First-principles data

1. MnCN2 (P63/mmc), lattice fixed to that of CoCN2: r²SCAN net magnetic moment 1.15 μB per atom
2. Sr3SnS (Pm-3m): GGA-PBEsol calculated band gap 0.00 eV
3. Ba2TlSbO6 (R-3): AM05 volume 14.9 Å³ per atom
4. MnFeGe2 (P4/mmm), -2.25% (100) biaxial strain: MACE-MPA-0 (machine-learned potential) volume 12.0 Å³ per atom
5. Ta2NiSi3 (Fmmm), lattice fixed to that of Zr2NiSi3: GGA-PBEsol density of states within about 0.4 eV of the Fermi level 0.558 states/eV per atom
6. La4In2O (I4/mmm): r2SCAN+D3(BJ)-ATM density of states within about 0.2 eV of the Fermi level 0.599 states/eV per atom
7. Ca2Sn2SeS3 (I4/mmm): rSCAN (remark: doubtful: it includes the strain energy of another functional's geometry) formation energy -1.41 eV per atom
8. Sc2GeO5 (C2/c), +2% uniaxial strain along [010], other dimensions held: HSE mean electron effective mass 0.66 electron masses
9. TiNb2Si2 (P4/mbm): r²SCAN volume 15.5 Å³ per atom
10. MgSnSeTe (P63mc), lattice fixed to that of CdSnSeTe: vdW-DF hole mass (harmonic mean over directions) 0.470 m_e
11. Pd3Ni5 (P4/mmm): r²SCAN net magnetic moment 0.59 μB per atom
12. MoH3F3 (R3m), external pressure of 4 GPa: r2SCAN+rVV10 mean electron effective mass 2.79 electron masses
13. Nb2AuAl (I4/mmm): GGA-PBEsol (remark: without LO-TO splitting) highest zone-center phonon frequency 317 cm⁻¹
14. TiPt2S6 (R-3), at 1.5 GPa: rev-vdW-DF2 volume 18.3 Å³ per atom
15. As2SSe2 (R-3m), uniaxial strain ∥ [11-20]: +1.2%: rev-vdW-DF2 volume 22.3 Å³ per atom
16. ScIn2AlN4 (P4/mmm): GGA-PBEsol hole mass (harmonic mean over directions) 0.436 m_e, shear modulus (Hill average) 125.6 GPa, Young's modulus (Hill average) 312.0 GPa, elastic constant C11 331.0 GPa, elastic constant C12 139.0 GPa